DFT results

[DFT (PBEsol)] PtCu4Ga (P-3m1), (10-10) surface, slab thickness = 3.6 Å: theoretical bandgap = 0.00 eV
[HSEsol] HfIrIn (P-62m), (10-10) surface, slab thickness = 8.8 Å (remark: doubtful: it includes the strain energy of another functional's geometry): surface formation energy = 2.12 J m⁻²